[r2SCAN+U] Cu5FeAlRh5O13 in P3m1: energy gain ΔE of the lowest spin order identified, collinear or noncollinear, vs. the candidate's own order = 22.7 meV per magnetic atom, noncollinear stabilization energy with the crystal structure held fixed = 27.2 meV per magnetic atom, relative spin angle θ for the closest neighbors that are not collinear = 120 °, noncollinear stabilization energy relative to the most stable collinear configuration = 22.7 meV per magnetic atom, energy gain of noncoplanar order over the lowest coplanar or collinear state = 0.0 meV per magnetic atom, net magnetization after relaxing the spin orientations = 0.00 T
[r2SCAN meta-GGA] YMnScAlO6 in P31m: energy gain ΔE of the lowest spin order identified, collinear or noncollinear, vs. the candidate's own order = 9.9 meV per magnetic atom, noncollinear stabilization energy with the crystal structure held fixed = 10.2 meV per magnetic atom, relative spin angle θ for the closest neighbors that are not collinear = 120 °, noncollinear stabilization energy relative to the most stable collinear configuration = 9.9 meV per magnetic atom, energy gain of noncoplanar order over the lowest coplanar or collinear state = 0.0 meV per magnetic atom, energy gain of the most stable spin configuration, collinear or otherwise, over ferromagnetic alignment = 101 meV per magnetic atom
[r2SCAN+U] Lu2CuO4 in I4/mmm: energy gain ΔE of the lowest spin order identified, collinear or noncollinear, vs. the candidate's own order = 0.0 meV per magnetic atom, noncollinear stabilization energy with the crystal structure held fixed = 0.0 meV per magnetic atom, noncollinear stabilization energy relative to the most stable collinear configuration = 0.0 meV per magnetic atom, energy gain of noncoplanar order over the lowest coplanar or collinear state = 0.0 meV per magnetic atom, energy gain of the most stable spin configuration, collinear or otherwise, over ferromagnetic alignment = 176 meV per magnetic atom, net magnetization after relaxing the spin orientations = 0.00 T
[r2SCAN+U] Fe2MoO5 in P2_1/m: energy gain ΔE of the lowest spin order identified, collinear or noncollinear, vs. the candidate's own order = 16.2 meV per magnetic atom, noncollinear stabilization energy with the crystal structure held fixed = 12.8 meV per magnetic atom, relative spin angle θ for the closest neighbors that are not collinear = 6 °, noncollinear stabilization energy relative to the most stable collinear configuration = 10.5 meV per magnetic atom, energy gain of noncoplanar order over the lowest coplanar or collinear state = 0.0 meV per magnetic atom, energy gain of the most stable spin configuration, collinear or otherwise, over ferromagnetic alignment = 237 meV per magnetic atom